rev-vdW-DF2 gives the conversion of adsorbed MoF6 and adsorbed SiCl3 into adsorbed MoF5 and adsorbed SiCl3F on Si-terminated Mo5Si3(110) (remark: further bonds break past the saddle) a d(Mo–F) at the transition state for the bond being cleaved of 3.90 angstrom, a length of the forming F-Si bond in the transition state of 2.30 angstrom, an abs(ν_imag) at the TS, rigid slab of 104 1/cm, a net adsorbate charge at the transition state from Bader analysis of -1.50 e and a zero-point energy correction to the forward activation energy of -0.01 eV.